Simulation summary

At the HLE17 level, a neutral In vacancy in In2TeS4 in I4/m (28-atom cell) shows a total spin magnetic moment of the cell of 3.011 μ_B and a largest local spin magnetic moment μ_spin of 0.258 μ_B.
According to r2SCAN meta-GGA, tungsten replacing cadmium (W_Cd) in wurtz-stannite CdCu2S4Si (sublattice concentration 1/4) has a total spin magnetic moment of the cell of 2 μ_B and a largest local spin magnetic moment μ_spin of 0.982 μ_B.
According to EV93, cesium replacing barium (Cs_Ba) (site 1 of 3) in Ba5O15Ta4 in P-3m1 (sublattice concentration 1/5) (remark: doubtful: the moment doesn't fit the electron count, so bands are partly filled on this k-mesh) has a total spin magnetic moment of the cell of 0.579 μ_B and a largest local spin magnetic moment μ_spin of 0.067 μ_B.
According to DFT (PBEsol), molybdenum replacing silicon (Mo_Si) in cubic perovskite O3SiSr (sublattice concentration 1/8) has a total spin magnetic moment of the cell of 2 μ_B.
According to DFT (PBEsol), P substituting for O (site 4 of 4) in SrCaTi2O6 in Pmc21 (1 in 24) has a total spin magnetic moment of the cell of 1 μ_B and a largest local spin magnetic moment μ_spin of 0.396 μ_B.
According to HISS, iridium replacing cobalt (Ir_Co) in B2CoFeNi2 in Cm (sublattice concentration 1/6) (remark: doubtful) has a total spin magnetic moment of the cell of 29.43 μ_B.
At the DFT (PBEsol) level, a neutral Ga-on-P antisite (site 1 of 6) in In5GaP6 in P3m1 (36-atom cell) (remark: doubtful) shows a total spin magnetic moment of the cell of 0.094 μ_B.
At the r2SCAN meta-GGA level, a neutral vacant strontium site (Va_Sr) in Nb2O7Sr2 in C2/m (simulation box of 33 atoms) shows a total spin magnetic moment of the cell of 2 μ_B and a largest local spin magnetic moment μ_spin of 0.770 μ_B.
According to DFT (PBEsol), niobium replacing germanium (Nb_Ge) in rutile GeO2 in P42/mnm (sublattice concentration 1/8) has a total spin magnetic moment of the cell of 0.969 μ_B and a largest local spin magnetic moment μ_spin of 0.461 μ_B.
According to DFT-LDA, a neutral vacant chlorine site (Va_Cl) (5-fold site) in Cl3CuFr in C2/c (simulation box of 30 atoms) has a total spin magnetic moment of the cell of 4.999 μ_B and a largest local spin magnetic moment μ_spin of 0.470 μ_B.
At the HSE06 hybrid DFT level, a neutral manganese-on-antimony antisite defect (Mn_Sb) (4-fold site) in MnSb2Yb in P4/nmm (simulation box of 32 atoms) (remark: 4f levels left out) shows a total spin magnetic moment of the cell of 4 μ_B, a largest local spin magnetic moment μ_spin of 4.068 μ_B and a theoretical E_LUMO − E_HOMO of 0.000 eV.
According to r2SCAN meta-GGA, indium replacing magnesium (In_Mg) in Al2GeMgO6 in C2/c (sublattice concentration 1/4) has a total spin magnetic moment of the cell of 1 μ_B and a largest local spin magnetic moment μ_spin of 0.316 μ_B.
At the HSE06 hybrid DFT level, cobalt replacing palladium (Co_Pd) in PdV2 in Fd-3m (sublattice concentration 1/8) (remark: doubtful) shows a total spin magnetic moment of the cell of 4.036 μ_B.
According to MS1, As substituting for C in BaCF in C2/m (1 in 8) has a total spin magnetic moment of the cell of 1 μ_B and a largest local spin magnetic moment μ_spin of 0.227 μ_B.
According to r2SCAN meta-GGA, iron replacing manganese (Fe_Mn) in Li2MnO4Si in Pmn21 (sublattice concentration 1/4) has a total spin magnetic moment of the cell of 19 μ_B and a largest local spin magnetic moment μ_spin of 4.229 μ_B.
At the r2SCAN meta-GGA level, a neutral vacant aluminum site (Va_Al) in AlClH4Na2O4 in P4/nmm (simulation box of 48 atoms) (remark: doubtful: the cell isn't fully relaxed) shows a total spin magnetic moment of the cell of 1 μ_B and a largest local spin magnetic moment μ_spin of 0.353 μ_B.
According to DFT (PBEsol), tantalum replacing magnesium (Ta_Mg) in akimotoite (MgO3Si) (sublattice concentration 1/8) has a total spin magnetic moment of the cell of 3 μ_B and a largest local spin magnetic moment μ_spin of 1.354 μ_B.
According to BEEF-vdW, gallium replacing platinum (Ga_Pt) (next to 2 Mo, 6 Ni and 4 Pt) in MoNi5Pt6 in Cmmm (sublattice concentration 1/18) (remark: doubtful) has a total spin magnetic moment of the cell of 5.401 μ_B.
At the r2SCAN meta-GGA level, gallium replacing silicon (Ga_Si) in beta-H3KSi (sublattice concentration 1/8) shows a total spin magnetic moment of the cell of 1 μ_B and a largest local spin magnetic moment μ_spin of 0.044 μ_B.
At the r2SCAN meta-GGA level, europium replacing lanthanum (Eu_La) in rhombohedral perovskite GaLaO3 (sublattice concentration 1/8) shows a total spin magnetic moment of the cell of 6 μ_B.
According to r²SCAN+rVV10, a neutral vacant fluorine site (Va_F) in F2MnO8P2V in P-1 (simulation box of 28 atoms) has a total spin magnetic moment of the cell of 9 μ_B and a largest local spin magnetic moment μ_spin of 3.401 μ_B.
At the TASK level, a neutral Li vacancy in LiBH4 in Ama2 (48-atom cell) (remark: doubtful) shows a total spin magnetic moment of the cell of 0.998 μ_B.
At the TASK level, tellurium replacing antimony (Te_Sb) in Ca2RaSb2 in P-3m1 (sublattice concentration 1/12) (remark: doubtful) shows a total spin magnetic moment of the cell of 0.336 μ_B and a largest local spin magnetic moment μ_spin of 0.008 μ_B.
At the PBEsol+SOC level, lithium replacing tin (Li_Sn) in 2H-S2Sn (16.7% Li doping) (remark: doubtful: the moment doesn't fit the electron count, so bands are partly filled on this k-mesh) shows a total spin magnetic moment of the cell of 2.656 μ_B, a largest local spin magnetic moment μ_spin of 0.260 μ_B and a maximum magnitude of the site-projected orbital moment of 0.007 μ_B.